When hydrogen interstitial (H_i) in a-In-Ga-Zn-O with In:Ga:Zn = 3:1:2 (-1 charge state, H–Zn and H–In bond lengths 1.77 and 1.88 Å, shortest H···O distance 2.40 Å) is calculated with r²SCAN (remark: a learned potential made the glass; this method's wavenumbers just missed their lab check), the largest harmonic wavenumber of the hydrogen vibrations is 1438 1/cm and the net Bader charge of H is -0.45 e. When an O vacancy with one H inside, in amorphous GaZnO (cation ratio Ga:Zn = 1:1) (charge +1, H coordinated by 2 Zn (1.68 Å, 1.71 Å), nearest-neighbour O of H at 2.60 Å) is calculated with r²SCAN (remark: a learned potential made the glass; this method's wavenumbers just missed their lab check), the largest harmonic wavenumber of the hydrogen vibrations is 1506 1/cm and the net Bader charge of H is -0.45 e. When V_O containing one H in amorphous In_1Ga_3Zn_2O_x (-1 charge state, H–Ga and H–In bond lengths 1.60 and 2.00 Å, shortest H···O distance 2.51 Å) is calculated with r²SCAN (remark: a learned potential made the glass; this method's wavenumbers just missed their lab check), the largest harmonic wavenumber of the hydrogen vibrations is 1775 1/cm and the net Bader charge of H is -0.47 e. We ran r²SCAN on an O vacancy with one H inside, in amorphous GaZnO (cation ratio Ga:Zn = 5:1) (-1 charge state, H–Ga bond length 1.60 Å, shortest H···O distance 2.41 Å) (remark: a learned potential made the glass; this method's wavenumbers just missed their lab check) and found that its largest harmonic wavenumber of the hydrogen vibrations is 1738 1/cm and its net Bader charge of H is -0.45 e. We ran r²SCAN on V_O containing one H in amorphous In_3Ga_2Zn_1O_x (-1 charge state, H–Zn and H–Ga bond lengths 1.66 and 1.74 Å, shortest H···O distance 2.50 Å) (remark: a learned potential made the glass; this method's wavenumbers just missed their lab check) and found that its largest harmonic wavenumber of the hydrogen vibrations is 1420 1/cm and its net Bader charge of H is -0.48 e. When V_O containing one H in amorphous In_10Ga_1Zn_1O_x (+1 charge state, H–In bond length 1.73 Å, shortest H···O distance 2.56 Å) is calculated with r²SCAN (remark: a learned potential made the glass; this method's wavenumbers just missed their lab check), the largest harmonic wavenumber of the hydrogen vibrations is 1743 1/cm and the net Bader charge of H is -0.31 e. When low-density a-InGaZnO4 (5.53 g/cm³) with interstitial H (charge -1, H coordinated by 2 In (1.87 Å, 2.16 Å), nearest-neighbour O of H at 2.59 Å) is calculated with r²SCAN (remark: a learned potential made the glass; this method's wavenumbers just missed their lab check), the largest harmonic wavenumber of the hydrogen vibrations is 1316 1/cm and the net Bader charge of H is -0.46 e. When an O vacancy with one H inside, in amorphous GaZnO (cation ratio Ga:Zn = 2:1) (+1 charge state, H–Ga bond length 1.58 Å, shortest H···O distance 2.62 Å) is calculated with r²SCAN (remark: a learned potential made the glass; this method's wavenumbers just missed their lab check), the largest harmonic wavenumber of the hydrogen vibrations is 1784 1/cm and the net Bader charge of H is -0.42 e.